First-principles data

r2SCAN+rVV10 with HSE06 band edges run on Im-3m Cs(110) on C2/c SnNb2O6(100) (remark: this method failed a lab check: a barrier's change between two metals on one substrate) finished: electron barrier = 0.281 eV, hole barrier = 2.20 eV
r2SCAN with hybrid band edges run on amorphous NbYO4 on GaN (remark: a learned potential made the glass; this method failed a lab check: barrier for electrons) finished: electron barrier = 0.962 eV
r2SCAN+rVV10 with HSE06 band edges run on Fm-3m Al(110) on R-3c LaAlO3(10-14) (remark: this method failed a lab check: a barrier's change between two metals on one substrate) finished: electron barrier = 1.37 eV, hole barrier = 3.87 eV
r2SCAN+rVV10 with HSE06 band edges run on Im-3m Nb(110) on P63/mmc BN(0001) (remark: this method failed a lab check: a barrier's change between two metals on one substrate) finished: electron barrier = 2.21 eV, hole barrier = 3.31 eV
r2SCAN+rVV10 with HSE06 band edges run on Fm-3m PtIn2(111) on P-3m1 TiS2(0001) (remark: this method failed a lab check: a barrier's change between two metals on one substrate) finished: electron barrier = 0.268 eV, hole barrier = 0.347 eV
r2SCAN+rVV10 with HSE06 band edges run on rhombohedral PtCoO2(01-12)/hexagonal CuScO2(10-10) (remark: this method failed a lab check: a barrier's change between two metals on one substrate) finished: electron barrier = 2.19 eV, hole barrier = 1.46 eV
r2SCAN+rVV10 with HSE06 band edges run on cubic Ag(110)/orthorhombic InVO4(001), fit 2 (remark: this method failed a lab check: a barrier's change between two metals on one substrate) finished: electron barrier = 2.25 eV, hole barrier = 2.39 eV
r2SCAN+rVV10 with HSE06 band edges run on P63/mmc Ti2AlC(0001) on P42/mnm MgTa2O6(101) (remark: this method failed a lab check: a barrier's change between two metals on one substrate) finished: electron barrier = 0.310 eV, hole barrier = 4.13 eV
r2SCAN+rVV10 with HSE06 band edges run on cubic TiN(100)/orthorhombic Rh2S3(100) (remark: this method failed a lab check: a barrier's change between two metals on one substrate) finished: electron barrier = 0.489 eV, hole barrier = 0.655 eV
r2SCAN+rVV10 with HSE06 band edges run on cubic LaCd(111)/rhombohedral Al2O3(0001) (remark: this method failed a lab check: a barrier's change between two metals on one substrate) finished: electron barrier = 2.87 eV, hole barrier = 5.32 eV
r2SCAN+rVV10 with HSE06 band edges run on ML GaS/Ta(100) interface (remark: the sheet didn't stay whole; this method failed a lab check: a barrier's change between two contacts, against spectra) finished: electron barrier = 1.17 eV, hole barrier = 2.11 eV
r2SCAN+rVV10 with HSE06 band edges run on Rh(001) bonded to AlF3(11−20) (rhombohedral trifluoride structure) finished: electron barrier = 3.34 eV
r2SCAN+rVV10 with HSE06 band edges run on cubic TaC(100)/tetragonal MgH2(100) (remark: this method failed a lab check: a barrier's change between two metals on one substrate) finished: electron barrier = 1.36 eV, hole barrier = 3.52 eV
r2SCAN+rVV10 with HSE06 band edges run on cubic Au(100)/orthorhombic GaO2H(100) (remark: this method failed a lab check: a barrier's change between two metals on one substrate) finished: electron barrier = 1.14 eV, hole barrier = 4.38 eV
r2SCAN+rVV10 with HSE06 band edges run on hexagonal Cr2AlC(0001)/rhombohedral RbTmO2(0001), fit 3 (remark: this method failed a lab check: a barrier's change between two metals on one substrate; 4f levels left out) finished: electron barrier = 4.38 eV, hole barrier = 0.741 eV
r2SCAN+rVV10 with HSE06 band edges run on ML GeS/Zr(0001) interface (remark: the sheet didn't stay whole; this method failed a lab check: a barrier's change between two contacts, against spectra) finished: electron barrier = 1.20 eV, hole barrier = 1.20 eV